DFT results

According to r2SCAN, Ca2RhCu3Ga4 in P-4m2, No. 115 has an electrons per atom (filled shells, Ga 4p) of 2.6 and a band centre from the Fermi level (filled shells, Ga 4p) of -2.78 eV.

According to r2SCAN, KLiGa2H8 in R-3, No. 148 has an electrons per atom (filled shells, H 1s) of 1.2 and a band centre from the valence band top (filled shells, H 1s) of -1.69 eV.

At the r2SCAN level, Ca2Cu2Zn in C2/c shows an electrons per atom (filled shells, Cu 3d) of 9.9, a band centre from the Fermi level (filled shells, Cu 3d) of -3.12 eV, an electrons per atom (filled shells, Zn 3d) of 10 and a band centre from the Fermi level (filled shells, Zn 3d) of -7.25 eV.

At the r2SCAN+rVV10 level, C17H18N2S2 in P-1, No. 2 shows an electrons per atom (filled shells, C 2p) of 2.9, a band centre from the valence band top (filled shells, C 2p) of -4.82 eV, an electrons per atom (filled shells, H 1s) of 0.7, a band centre from the valence band top (filled shells, H 1s) of -5.52 eV, an electrons per atom (filled shells, N 2p) of 3.5 and a band centre from the valence band top (filled shells, N 2p) of -4.60 eV.

At the r2SCAN level, La3Ag4Al2 in C2/m, No. 12 shows an electrons per atom (filled shells, Al 3p) of 2.4 and a band centre from the Fermi level (filled shells, Al 3p) of -1.86 eV.

According to r2SCAN, Nb5Ga2Sb in I4/mcm, No. 140 has an electrons per atom (filled shells, Nb 4d) of 4.3, a band centre from the Fermi level (filled shells, Nb 4d) of -2.15 eV, an electrons per atom (filled shells, Ga 4s) of 1.0, a band centre from the Fermi level (filled shells, Ga 4s) of -7.26 eV, an electrons per atom (filled shells, Ga 4p) of 2.3 and a band centre from the Fermi level (filled shells, Ga 4p) of -2.97 eV.

According to r2SCAN, Rb2SrV4O12 in P4/nbm, No. 125 has an electrons per atom (filled shells, Rb 4p) of 6.0, a band centre from the valence band top (filled shells, Rb 4p) of -8.39 eV, an electrons per atom (filled shells, V 3d) of 3.0, a band centre from the valence band top (filled shells, V 3d) of -3.03 eV, an electrons per atom (filled shells, O 2p) of 4.8 and a band centre from the valence band top (filled shells, O 2p) of -2.00 eV.

At the r2SCAN+rVV10 level, C44H28 in P-1, No. 2 shows an electrons per atom (filled shells, C 2p) of 3.1, a band centre from the valence band top (filled shells, C 2p) of -5.71 eV, an electrons per atom (filled shells, H 1s) of 0.7 and a band centre from the valence band top (filled shells, H 1s) of -6.31 eV.

According to r2SCAN, Na2Ti(PO4)2 in P-3, No. 147 has an electrons per atom (filled shells, Ti 3d) of 1.9, a band centre from the valence band top (filled shells, Ti 3d) of -3.71 eV, an electrons per atom (filled shells, P 3p) of 1.0, a band centre from the valence band top (filled shells, P 3p) of -4.79 eV, an electrons per atom (filled shells, O 2p) of 5.0 and a band centre from the valence band top (filled shells, O 2p) of -2.51 eV.

At the r2SCAN level, Gd3Co2Ge3 in Cmcm, No. 63 shows an electrons per atom (filled shells, Ge 4s) of 1.4, a band centre from the Fermi level (filled shells, Ge 4s) of -8.71 eV, an electrons per atom (filled shells, Ge 4p) of 3.1 and a band centre from the Fermi level (filled shells, Ge 4p) of -2.61 eV.

At the r2SCAN level, BaNi2Si in Pmmn, No. 59 shows an electrons per atom (filled shells, Ba 5p) of 6.0, a band centre from the Fermi level (filled shells, Ba 5p) of -14.04 eV, an electrons per atom (filled shells, Ni 3d) of 9.0, a band centre from the Fermi level (filled shells, Ni 3d) of -2.04 eV, an electrons per atom (filled shells, Si 3p) of 3.5 and a band centre from the Fermi level (filled shells, Si 3p) of -3.42 eV.

At the r2SCAN+U level, Bi4Cu3V2O14 in P-1 shows an electrons per atom (filled shells, Bi 6s) of 1.8, a band centre from the valence band top (filled shells, Bi 6s) of -8.41 eV, an electrons per atom (filled shells, Bi 6p) of 1.3, a band centre from the valence band top (filled shells, Bi 6p) of -3.73 eV, an electrons per atom (filled shells, Cu 3d) of 9.2 and a band centre from the valence band top (filled shells, Cu 3d) of -3.49 eV.

At the r2SCAN level, Pd2Cu2Zn3 in C2/m shows an electrons per atom (filled shells, Pd 4d) of 9.6, a band centre from the Fermi level (filled shells, Pd 4d) of -3.26 eV, an electrons per atom (filled shells, Cu 3d) of 9.8, a band centre from the Fermi level (filled shells, Cu 3d) of -2.96 eV, an electrons per atom (filled shells, Zn 3d) of 10 and a band centre from the Fermi level (filled shells, Zn 3d) of -7.51 eV.

According to r2SCAN, AlNb3(PO4)6 in R3, No. 146 has an electrons per atom (filled shells, Al 3p) of 0.8, a band centre from the valence band top (filled shells, Al 3p) of -5.41 eV, an electrons per atom (filled shells, Nb 4d) of 2.5, a band centre from the valence band top (filled shells, Nb 4d) of -4.71 eV, an electrons per atom (filled shells, P 3p) of 1.0 and a band centre from the valence band top (filled shells, P 3p) of -5.29 eV.

At the r2SCAN level, Ca2Pt2Zn3 in C2/m shows an electrons per atom (filled shells, Pt 5d) of 9.5, a band centre from the Fermi level (filled shells, Pt 5d) of -3.30 eV, an electrons per atom (filled shells, Zn 3d) of 10 and a band centre from the Fermi level (filled shells, Zn 3d) of -7.33 eV.

At the r2SCAN level, Li2PbTa2O7 in I4/mmm shows an electrons per atom (filled shells, Pb 6s) of 1.9, a band centre from the valence band top (filled shells, Pb 6s) of -5.31 eV, an electrons per atom (filled shells, Pb 6p) of 0.8, a band centre from the valence band top (filled shells, Pb 6p) of -3.30 eV, an electrons per atom (filled shells, Ta 5d) of 2.3 and a band centre from the valence band top (filled shells, Ta 5d) of -3.95 eV.